Relaxed structures from a DFT study of OOH adsorbed on Mo(110) precovered with 2.3 (EtCp) per nm²

They can include metastable forms and reference structures, such as a clean host or a free molecule. Learned potentials proposed many of the starting structures, and made any amorphous part.

A slab (C28H37Mo100O2), relaxed in rev-vdW-DF2 with the first 50 atoms held:
167
Lattice="13.6343 0 0 -4.5448 12.8545 0 0 0 25" pbc="T T F"
Mo 0 0 6
Mo 2.727 0 6
Mo 5.454 0 6
Mo 8.181 0 6
Mo 10.907 0 6
Mo -0.909 2.571 6
Mo 1.818 2.571 6
Mo 4.545 2.571 6
Mo 7.272 2.571 6
Mo 9.998 2.571 6
Mo -1.818 5.142 6
Mo 0.909 5.142 6
Mo 3.636 5.142 6
Mo 6.363 5.142 6
Mo 9.089 5.142 6
Mo -2.727 7.713 6
Mo 0 7.713 6
Mo 2.727 7.713 6
Mo 5.454 7.713 6
Mo 8.181 7.713 6
Mo -3.636 10.284 6
Mo -0.909 10.284 6
Mo 1.818 10.284 6
Mo 4.545 10.284 6
Mo 7.272 10.284 6
Mo 0.909 1.286 8.226
Mo 3.636 1.286 8.226
Mo 6.363 1.286 8.226
Mo 9.089 1.286 8.226
Mo 11.816 1.286 8.226
Mo 0 3.856 8.226
Mo 2.727 3.856 8.226
Mo 5.454 3.856 8.226
Mo 8.181 3.856 8.226
Mo 10.907 3.856 8.226
Mo -0.909 6.427 8.226
Mo 1.818 6.427 8.226
Mo 4.545 6.427 8.226
Mo 7.272 6.427 8.226
Mo 9.999 6.427 8.226
Mo -1.818 8.998 8.226
Mo 0.909 8.998 8.226
Mo 3.636 8.998 8.226
Mo 6.363 8.998 8.226
Mo 9.089 8.998 8.226
Mo -2.727 11.569 8.226
Mo 0 11.569 8.226
Mo 2.727 11.569 8.226
Mo 5.454 11.569 8.226
Mo 8.181 11.569 8.226
Mo 0.004 0.007 10.421
Mo 5.472 0.015 10.439
Mo 4.523 2.569 10.447
Mo 7.254 2.599 10.447
Mo 9.99 2.563 10.443
Mo -1.813 5.163 10.442
Mo 0.028 7.723 10.443
Mo 5.467 7.713 10.387
Mo -0.91 10.272 10.441
Mo 1.809 10.311 10.433
Mo 7.26 10.267 10.448
Mo 8.204 0.005 10.455
Mo 1.801 2.561 10.462
Mo 12.706 2.588 10.472
Mo 3.627 5.116 10.453
Mo 9.107 5.127 10.468
Mo 0.913 5.155 10.492
Mo 6.368 5.161 10.458
Mo 2.744 7.703 10.474
Mo 8.202 7.692 10.469
Mo 10.902 7.719 10.473
Mo 4.521 10.29 10.459
Mo 9.98 10.294 10.469
Mo -1.802 12.839 10.468
Mo 6.383 12.838 10.473
Mo 0.917 1.284 12.547
Mo 9.109 1.252 12.542
Mo 11.82 1.277 12.54
Mo -1.923 9.05 12.544
Mo -2.745 11.575 12.543
Mo 6.335 1.23 12.607
Mo 8.156 3.81 12.57
Mo 2.744 3.884 12.645
Mo 7.301 6.382 12.589
Mo 4.602 6.502 12.618
Mo 0.882 8.936 12.588
Mo 3.617 9.024 12.553
Mo 6.376 9.034 12.579
Mo 3.667 1.237 12.667
Mo 5.479 3.838 12.713
Mo 10.859 3.823 12.704
Mo -0.036 3.857 12.704
Mo -0.923 6.391 12.674
Mo 1.88 6.362 12.737
Mo 10.054 6.423 12.735
Mo 9.029 8.978 12.72
Mo -0.018 11.488 12.689
Mo 5.458 11.533 12.714
Mo 2.704 11.583 12.693
Mo 8.211 11.604 12.718
O 0.539 7.418 13.861
C 3.288 5.483 14.258
C 6.431 0.085 14.632
C 5.181 0.926 14.634
C 3.893 4.088 14.564
C 5.632 5.679 14.608
C 7.453 9.271 14.632
C 6.238 10.171 14.62
C 12.229 3.761 14.739
C -0.849 5.125 14.653
C -2.016 6.074 14.685
C 4.359 6.454 14.701
C 8.625 10.174 14.74
C 1.425 11.529 14.71
C 6.753 11.56 14.732
C -0.501 12.835 14.718
C 5.332 4.255 14.828
C 10.412 5.217 14.752
C 10.788 3.82 14.939
H 3.268 9.116 14.92
C -0.018 11.477 14.907
C 8.194 11.549 14.938
H 8.067 2.966 14.975
H 6.558 6.095 15.047
H 3.077 0.275 15.142
H 2.045 10.742 15.146
H -0.833 2.938 15.179
H 3.354 3.346 15.171
H 0.043 5.385 15.226
H 9.462 5.583 15.157
H 9.575 9.84 15.174
H 5.381 9.881 15.232
H 6.153 12.363 15.174
H 7.267 0.408 15.261
H 5.167 1.815 15.267
H -1.939 6.966 15.315
H 7.418 8.373 15.259
H 10.266 1.82 15.509
H -0.3 9.446 15.536
H -1.782 10.405 15.482
H 13.137 0.701 15.582
H 5.866 3.668 15.577
H 2.119 7.956 15.617
H -3.634 12.498 15.589
C 10.066 2.853 15.848
C 3.101 8.424 15.779
C -0.712 10.446 15.762
C 8.921 12.529 15.824
C 4.221 7.403 15.868
C 8.564 3.076 15.965
H 2.152 5.354 15.969
H 5.188 7.92 15.996
H 8.326 4.076 16.359
H 8.105 2.334 16.636
H 3.057 9.05 16.685
H 4.081 6.793 16.783
H 10.516 2.941 16.858
O 1.792 5.129 16.86
H 1.387 5.956 17.17
C -0.576 10.747 17.261
C 8.7 12.244 17.316
H -1.016 11.725 17.509
H 0.482 10.768 17.563
H 9.058 11.237 17.58
H 7.631 12.298 17.573
H 0.149 0.119 17.939
H -1.087 9.981 17.864

A slab (C28H37Mo100O2), relaxed in rev-vdW-DF2 with the first 50 atoms held:
167
Lattice="13.6343 0 0 -4.5448 12.8545 0 0 0 25" pbc="T T F"
Mo 0 0 6
Mo 2.727 0 6
Mo 5.454 0 6
Mo 8.181 0 6
Mo 10.907 0 6
Mo -0.909 2.571 6
Mo 1.818 2.571 6
Mo 4.545 2.571 6
Mo 7.272 2.571 6
Mo 9.998 2.571 6
Mo -1.818 5.142 6
Mo 0.909 5.142 6
Mo 3.636 5.142 6
Mo 6.363 5.142 6
Mo 9.089 5.142 6
Mo -2.727 7.713 6
Mo 0 7.713 6
Mo 2.727 7.713 6
Mo 5.454 7.713 6
Mo 8.181 7.713 6
Mo -3.636 10.284 6
Mo -0.909 10.284 6
Mo 1.818 10.284 6
Mo 4.545 10.284 6
Mo 7.272 10.284 6
Mo 0.909 1.286 8.226
Mo 3.636 1.286 8.226
Mo 6.363 1.286 8.226
Mo 9.089 1.286 8.226
Mo 11.816 1.286 8.226
Mo 0 3.856 8.226
Mo 2.727 3.856 8.226
Mo 5.454 3.856 8.226
Mo 8.181 3.856 8.226
Mo 10.907 3.856 8.226
Mo -0.909 6.427 8.226
Mo 1.818 6.427 8.226
Mo 4.545 6.427 8.226
Mo 7.272 6.427 8.226
Mo 9.999 6.427 8.226
Mo -1.818 8.998 8.226
Mo 0.909 8.998 8.226
Mo 3.636 8.998 8.226
Mo 6.363 8.998 8.226
Mo 9.089 8.998 8.226
Mo -2.727 11.569 8.226
Mo 0 11.569 8.226
Mo 2.727 11.569 8.226
Mo 5.454 11.569 8.226
Mo 8.181 11.569 8.226
Mo 0.008 0.008 10.425
Mo 5.475 0.016 10.447
Mo 9.99 2.566 10.441
Mo 3.64 5.109 10.445
Mo -1.805 5.164 10.444
Mo 0.02 7.723 10.424
Mo 5.46 7.707 10.405
Mo -0.915 10.273 10.442
Mo 7.259 10.263 10.448
Mo 8.202 -0.001 10.458
Mo 1.808 2.561 10.467
Mo 4.525 2.565 10.451
Mo 7.254 2.605 10.454
Mo 12.711 2.583 10.475
Mo 0.922 5.142 10.455
Mo 9.11 5.129 10.478
Mo 6.363 5.159 10.466
Mo -2.733 7.73 10.466
Mo 2.74 7.697 10.458
Mo 8.197 7.691 10.468
Mo 1.805 10.293 10.455
Mo 4.524 10.284 10.46
Mo 9.976 10.294 10.473
Mo -1.804 12.837 10.473
Mo 6.384 12.84 10.472
Mo 9.118 1.264 12.542
Mo 11.825 1.283 12.54
Mo 0.921 8.947 12.534
Mo -1.831 9.008 12.545
Mo -2.74 11.566 12.541
Mo 6.348 1.242 12.611
Mo 0.926 1.297 12.552
Mo 8.175 3.806 12.582
Mo -0.897 6.398 12.604
Mo 1.826 6.399 12.589
Mo 7.284 6.374 12.59
Mo 4.558 6.511 12.638
Mo 3.603 9.025 12.568
Mo 6.377 9.035 12.589
Mo 3.679 1.232 12.676
Mo 5.462 3.849 12.737
Mo 10.885 3.836 12.72
Mo -0.024 3.883 12.711
Mo 2.761 3.889 12.657
Mo 10.04 6.438 12.719
Mo 9.04 8.97 12.714
Mo -0.021 11.508 12.7
Mo 5.47 11.528 12.718
Mo 2.726 11.594 12.706
Mo 8.218 11.606 12.71
C 3.296 5.437 14.497
C 6.471 0.03 14.611
C 5.245 0.909 14.632
C 3.912 4.048 14.64
C -0.758 5.252 14.643
C 5.656 5.632 14.557
C -1.957 6.166 14.639
C 7.473 9.277 14.63
C 6.257 10.174 14.63
C 4.087 0.002 14.737
C -1.297 3.868 14.731
C 10.488 5.284 14.734
C 4.407 6.425 14.744
C 8.646 10.182 14.731
C 1.425 11.488 14.706
C 6.77 11.564 14.734
C 5.365 4.214 14.834
H 8.224 2.888 14.903
C 10.893 3.901 14.945
H 6.608 6.053 14.943
C -0.016 11.486 14.92
C 8.212 11.556 14.931
H 3.3 9.048 15.03
H 2.371 5.65 15.058
H 2.023 10.686 15.146
H 3.13 0.327 15.162
H -0.715 3.058 15.186
H 3.425 3.275 15.244
H 9.539 5.638 15.154
H -1.914 7.075 15.248
H 9.597 9.85 15.164
H 5.406 9.884 15.25
H 6.171 12.369 15.177
H 7.299 0.343 15.256
H 5.311 1.758 15.332
H 0.09 5.533 15.276
H 7.447 8.377 15.253
H -1.801 10.458 15.518
H -3.616 12.54 15.537
H 13.129 0.706 15.588
H 10.459 1.911 15.609
H 5.885 3.62 15.606
H -0.341 9.468 15.563
H 2.217 7.893 15.833
C -0.729 10.479 15.787
C 8.946 12.54 15.806
C 10.181 2.947 15.876
C 8.667 3.091 15.909
C 4.342 7.361 15.928
C 3.206 8.373 15.909
H 5.307 7.891 16.002
H 8.351 4.098 16.221
H 8.193 2.382 16.603
H 4.267 6.744 16.847
H 3.215 9.004 16.812
H 10.573 3.119 16.899
O 5.837 2.296 17.108
C -0.568 10.793 17.281
C 8.782 12.228 17.301
H 9.173 11.227 17.538
H -0.982 11.786 17.517
O 4.485 2.436 17.564
H 0.494 10.797 17.569
H 7.722 12.254 17.595
H 0.236 0.107 17.916
H -1.09 10.047 17.899
H 4.45 1.78 18.287

A slab (C28H37Mo100O2), relaxed in rev-vdW-DF2 with the first 50 atoms held:
167
Lattice="13.6343 0 0 -4.5448 12.8545 0 0 0 25" pbc="T T F"
Mo 0 0 6
Mo 2.727 0 6
Mo 5.454 0 6
Mo 8.181 0 6
Mo 10.907 0 6
Mo -0.909 2.571 6
Mo 1.818 2.571 6
Mo 4.545 2.571 6
Mo 7.272 2.571 6
Mo 9.998 2.571 6
Mo -1.818 5.142 6
Mo 0.909 5.142 6
Mo 3.636 5.142 6
Mo 6.363 5.142 6
Mo 9.089 5.142 6
Mo -2.727 7.713 6
Mo 0 7.713 6
Mo 2.727 7.713 6
Mo 5.454 7.713 6
Mo 8.181 7.713 6
Mo -3.636 10.284 6
Mo -0.909 10.284 6
Mo 1.818 10.284 6
Mo 4.545 10.284 6
Mo 7.272 10.284 6
Mo 0.909 1.286 8.226
Mo 3.636 1.286 8.226
Mo 6.363 1.286 8.226
Mo 9.089 1.286 8.226
Mo 11.816 1.286 8.226
Mo 0 3.856 8.226
Mo 2.727 3.856 8.226
Mo 5.454 3.856 8.226
Mo 8.181 3.856 8.226
Mo 10.907 3.856 8.226
Mo -0.909 6.427 8.226
Mo 1.818 6.427 8.226
Mo 4.545 6.427 8.226
Mo 7.272 6.427 8.226
Mo 9.999 6.427 8.226
Mo -1.818 8.998 8.226
Mo 0.909 8.998 8.226
Mo 3.636 8.998 8.226
Mo 6.363 8.998 8.226
Mo 9.089 8.998 8.226
Mo -2.727 11.569 8.226
Mo 0 11.569 8.226
Mo 2.727 11.569 8.226
Mo 5.454 11.569 8.226
Mo 8.181 11.569 8.226
Mo 0.02 0.004 10.436
Mo 5.475 0.016 10.448
Mo 8.199 0.009 10.45
Mo 9.992 2.566 10.437
Mo 3.642 5.11 10.445
Mo -1.802 5.165 10.446
Mo 0.026 7.72 10.428
Mo 5.459 7.703 10.408
Mo -0.925 10.251 10.424
Mo 7.265 10.261 10.444
Mo 1.799 2.567 10.461
Mo 4.512 2.558 10.454
Mo 7.252 2.608 10.454
Mo 12.71 2.584 10.479
Mo 0.923 5.149 10.455
Mo 9.111 5.127 10.478
Mo 6.358 5.159 10.463
Mo 2.741 7.699 10.472
Mo 8.199 7.692 10.47
Mo 10.895 7.722 10.472
Mo 1.808 10.282 10.461
Mo 4.521 10.282 10.462
Mo 9.978 10.3 10.475
Mo -1.794 12.841 10.476
Mo 6.385 12.84 10.471
Mo 9.12 1.283 12.526
Mo 11.829 1.284 12.54
Mo -1.838 9.01 12.53
Mo 6.313 1.243 12.608
Mo 0.947 1.302 12.565
Mo 8.18 3.811 12.57
Mo -0.889 6.407 12.6
Mo 1.827 6.399 12.593
Mo 7.291 6.365 12.595
Mo 0.944 8.989 12.584
Mo 3.621 9.012 12.579
Mo 6.385 9.019 12.581
Mo -0.002 11.504 12.61
Mo -2.704 11.585 12.585
Mo 3.665 1.277 12.685
Mo 5.478 3.82 12.746
Mo 10.884 3.838 12.735
Mo -0.019 3.877 12.709
Mo 2.759 3.897 12.654
Mo 10.037 6.439 12.722
Mo 4.564 6.491 12.66
Mo 9.036 8.992 12.726
Mo 5.468 11.521 12.707
Mo 8.209 11.614 12.719
Mo 2.809 11.597 12.775
C 4.915 0.248 14.276
C 3.298 5.405 14.515
C 6.444 0.173 14.56
C -0.745 5.26 14.641
C 5.659 5.568 14.579
C -1.944 6.173 14.641
C 7.474 9.299 14.632
C 6.217 10.137 14.616
C -1.281 3.874 14.729
C 3.892 4.006 14.651
C 10.502 5.287 14.733
C 8.606 10.258 14.746
C 6.664 11.546 14.713
C -0.146 11.781 14.739
C 4.42 6.376 14.768
C 0.993 10.881 14.821
H -2.332 11.74 14.83
C 5.349 4.145 14.851
C 2.234 11.642 14.902
C 8.103 11.616 14.932
H 8.227 2.995 14.998
C 10.907 3.905 14.95
H 6.614 5.979 14.965
H 6.965 0.962 15.121
H 2.371 5.629 15.068
H 9.551 5.644 15.147
H 3.248 8.972 15.079
H 6.026 12.325 15.15
H -0.695 3.066 15.183
H 3.374 3.236 15.233
H 5.369 9.811 15.223
H 0.92 9.867 15.229
H 9.56 9.96 15.189
H 0.105 5.542 15.271
H -1.902 7.075 15.259
H 7.481 8.4 15.258
H -1.504 9.38 15.375
C -1.44 11.556 15.488
H 0.661 0 15.592
H 12.715 0.764 15.647
H 10.449 1.917 15.612
H 5.886 3.549 15.591
H 3.018 11.392 15.621
C 8.696 12.665 15.841
H 4.542 1.25 15.851
C 10.212 2.957 15.902
H 2.235 7.792 15.931
C 8.702 3.134 15.995
C 4.369 7.312 15.952
H 5.327 7.858 16.002
C 3.212 8.301 15.963
C -1.561 10.182 16.136
H -1.542 12.344 16.26
H 8.426 4.134 16.364
H 8.252 2.394 16.674
H -2.516 10.078 16.671
O 4.506 1.665 16.768
H 10.648 3.105 16.911
H 4.326 6.696 16.874
H 3.236 8.937 16.863
H -0.75 10.015 16.861
C 8.558 12.295 17.325
O 5.291 0.696 17.539
H 9.095 11.361 17.55
H 7.502 12.146 17.598
H 13.514 0.233 17.968
H 4.595 0.33 18.118

A slab (C28H37Mo100O2), relaxed in rev-vdW-DF2 with the first 50 atoms held:
167
Lattice="13.6343 0 0 -4.5448 12.8545 0 0 0 25" pbc="T T F"
Mo 0 0 6
Mo 2.727 0 6
Mo 5.454 0 6
Mo 8.181 0 6
Mo 10.907 0 6
Mo -0.909 2.571 6
Mo 1.818 2.571 6
Mo 4.545 2.571 6
Mo 7.272 2.571 6
Mo 9.998 2.571 6
Mo -1.818 5.142 6
Mo 0.909 5.142 6
Mo 3.636 5.142 6
Mo 6.363 5.142 6
Mo 9.089 5.142 6
Mo -2.727 7.713 6
Mo 0 7.713 6
Mo 2.727 7.713 6
Mo 5.454 7.713 6
Mo 8.181 7.713 6
Mo -3.636 10.284 6
Mo -0.909 10.284 6
Mo 1.818 10.284 6
Mo 4.545 10.284 6
Mo 7.272 10.284 6
Mo 0.909 1.286 8.226
Mo 3.636 1.286 8.226
Mo 6.363 1.286 8.226
Mo 9.089 1.286 8.226
Mo 11.816 1.286 8.226
Mo 0 3.856 8.226
Mo 2.727 3.856 8.226
Mo 5.454 3.856 8.226
Mo 8.181 3.856 8.226
Mo 10.907 3.856 8.226
Mo -0.909 6.427 8.226
Mo 1.818 6.427 8.226
Mo 4.545 6.427 8.226
Mo 7.272 6.427 8.226
Mo 9.999 6.427 8.226
Mo -1.818 8.998 8.226
Mo 0.909 8.998 8.226
Mo 3.636 8.998 8.226
Mo 6.363 8.998 8.226
Mo 9.089 8.998 8.226
Mo -2.727 11.569 8.226
Mo 0 11.569 8.226
Mo 2.727 11.569 8.226
Mo 5.454 11.569 8.226
Mo 8.181 11.569 8.226
Mo 0.007 0.008 10.425
Mo 5.475 0.016 10.447
Mo 4.524 2.565 10.449
Mo 9.99 2.566 10.441
Mo 3.639 5.11 10.444
Mo -1.805 5.163 10.444
Mo 0.021 7.722 10.423
Mo 5.46 7.707 10.406
Mo -0.915 10.273 10.442
Mo 7.259 10.264 10.448
Mo 8.201 0.001 10.459
Mo 1.808 2.561 10.467
Mo 7.255 2.605 10.453
Mo 12.711 2.583 10.475
Mo 0.923 5.142 10.456
Mo 9.111 5.129 10.478
Mo 6.364 5.159 10.466
Mo -2.733 7.73 10.466
Mo 2.741 7.696 10.459
Mo 8.197 7.692 10.468
Mo 1.805 10.292 10.454
Mo 4.523 10.285 10.461
Mo 9.976 10.294 10.473
Mo -1.805 12.836 10.471
Mo 6.383 12.84 10.472
Mo 9.116 1.265 12.543
Mo 11.824 1.284 12.539
Mo 0.921 8.946 12.534
Mo -1.833 9.007 12.545
Mo -2.741 11.566 12.54
Mo 6.341 1.244 12.615
Mo 0.925 1.298 12.553
Mo 8.176 3.805 12.582
Mo -0.895 6.399 12.602
Mo 1.828 6.397 12.59
Mo 7.284 6.374 12.591
Mo 4.559 6.509 12.64
Mo 3.601 9.026 12.568
Mo 6.377 9.036 12.59
Mo 3.678 1.231 12.677
Mo 5.463 3.845 12.725
Mo 10.887 3.838 12.72
Mo -0.023 3.884 12.711
Mo 2.763 3.889 12.658
Mo 10.04 6.439 12.719
Mo 9.039 8.971 12.715
Mo -0.017 11.502 12.696
Mo 5.468 11.529 12.718
Mo 2.726 11.599 12.71
Mo 8.217 11.607 12.709
C 3.305 5.426 14.509
C 6.446 0.058 14.621
C 5.2 0.907 14.625
C 3.925 4.04 14.643
C -0.754 5.256 14.643
C 5.664 5.63 14.559
C -1.952 6.17 14.638
C 7.472 9.281 14.632
C 6.254 10.176 14.629
C -1.292 3.872 14.731
C 10.492 5.287 14.734
C 8.642 10.188 14.733
C 1.436 11.504 14.71
C 6.764 11.566 14.732
C -0.481 12.821 14.725
C 5.38 4.208 14.827
C 4.413 6.417 14.75
H 8.228 2.91 14.903
C 10.898 3.905 14.946
H 6.615 6.053 14.942
C -0.005 11.463 14.916
C 8.206 11.561 14.931
H 3.29 9.036 15.027
H 2.38 5.635 15.072
H 3.1 0.268 15.152
H -0.711 3.062 15.187
H 3.439 3.26 15.239
H 9.543 5.642 15.154
H -1.91 7.08 15.247
H 5.403 9.885 15.249
H 9.594 9.858 15.167
H 2.052 10.716 15.152
H 6.163 12.37 15.174
H 7.263 0.388 15.271
H 5.215 1.752 15.344
H 0.095 5.538 15.274
H 7.447 8.381 15.255
H -1.765 10.39 15.51
H 13.142 0.717 15.562
H 10.457 1.914 15.605
H 5.927 3.611 15.569
H -0.28 9.439 15.563
H -3.622 12.522 15.564
H 2.22 7.88 15.844
C -0.695 10.44 15.782
C 8.935 12.548 15.807
C 10.184 2.951 15.875
C 8.671 3.1 15.912
C 4.348 7.36 15.929
C 3.207 8.365 15.911
H 5.311 7.895 15.995
H 8.361 4.106 16.233
H 8.198 2.383 16.597
H 3.218 9.002 16.81
H 10.578 3.118 16.898
H 4.281 6.748 16.852
O 5.516 2.342 17.126
C -0.547 10.761 17.276
C 8.726 12.268 17.302
H -0.992 11.741 17.51
H 0.515 10.794 17.565
H 9.088 11.263 17.567
H 7.66 12.323 17.567
O 6.331 1.312 17.685
H 0.181 0.145 17.918
H -1.047 10.002 17.896
H 5.68 0.777 18.181
